{"formula": "monoclinic CdMnSe2", "sg": "Cm, #8", "xc": "LAK", "mean electron effective mass [electron masses]": 0.22}
{"formula": "NbMoO5", "sg": "Amm2", "xc": "LAK", "remark": "doubtful", "density of states within about 0.2 eV of the Fermi level [states/eV per atom]": 0.122}
{"formula": "Sc4AlN5", "sg": "I4/mmm", "xc": "DFT-r2SCAN", "lowest optical phonon at the zone centre (negative if imaginary) [cm⁻¹]": -125.1}
{"formula": "rhombohedral SnGeSeTe", "sg": "R3m, #160", "xc": "DFT-PBEsol", "calculated smallest direct gap [eV]": 0.235}
{"formula": "tetragonal ordered In0.5Ga0.5Bi", "sg": "P4/mmm, #123", "case": "(001) biaxial strain, ε∥ = +4.5%, ε⊥ = 0", "xc": "DFT (LDA)", "density of states within about 0.2 eV of the Fermi level [states/eV per atom]": 0.541, "mean Fermi velocity [10⁵ m/s]": 9.272, "energy relative to the unstrained cell [meV/atom]": 31.71, "mean in-plane stress, positive in tension [GPa]": 3.787}
{"formula": "orthorhombic Ti3VO8", "sg": "Cmmm, #65", "case": "under biaxial strain of +2.4% in the (100) plane", "xc": "MACE-MPA-0 (machine-learned potential)", "volume [Å³ per atom]": 11.0}
{"formula": "anatase HfO2", "xc": "SevenNet-l3i5 (machine-learned potential)", "energy relative to the Pca21 structure [meV/atom]": -29.21}
{"formula": "rhombohedral BaSrTi2O6", "sg": "R3m, #160", "xc": "DFT-PBE", "volume [Å³ per atom]": 13.0}
{"formula": "trigonal Ta3Pb3C4Ge2", "sg": "P3m1, #156", "xc": "DFT (LDA)", "remark": "doubtful", "density of states within about 0.4 eV of the Fermi level [states/eV per atom]": 0.529}
{"formula": "tetragonal TiSnS4", "sg": "I-4, #82", "case": "uniaxial [001] strain of +3%, laterally clamped", "xc": "DFT (LDA)", "remark": "without LO-TO splitting", "highest zone-center phonon frequency [cm⁻¹]": 423}
{"formula": "tetragonal AlVO4", "sg": "I-4m2, #119", "case": "under biaxial strain of +1% in the (100) plane", "xc": "CHGNet 0.3.0 (machine-learned potential)", "energy relative to the unstrained cell [meV/atom]": 1.170, "mean in-plane stress, positive in tension [GPa]": 1.473}
{"formula": "diaspore (HAlO2)", "xc": "DFT-r2SCAN", "calculated band gap [eV]": 6.58}
{"formula": "tetragonal perovskite PbTiO3", "case": "-1.2% [100] uniaxial strain", "xc": "PW91", "calculated band gap [eV]": 1.95}
{"formula": "MoTeBr", "sg": "F-43m", "xc": "DFT-PBE", "density [g/cm³]": 6.525, "mean distance to the nearest neighbour [Å]": 2.715, "lattice constant a [Å]": 10.73, "mean distance from the Te site to its 3 nearest neighbours [Å]": 2.630}
{"formula": "ordered VS1.5Se0.5", "case": "2D form, +4% in-plane biaxial strain", "xc": "r2SCAN+rVV10", "largest spin moment on one atom [μB]": 1.161}
{"formula": "tetragonal La4Mn3FeSi4", "sg": "I-42m, #121", "xc": "DFT-PBEsol", "formation energy [eV per atom]": -0.53}